Ta₂NbVS₁₀ [Pm] was studied in LDA (remark: doubtful: it includes the strain energy of another functional's geometry), where its energy of mixing from Nb3VS10 and Ta3VS10 in the Pm structure equals -0.862 meV/atom.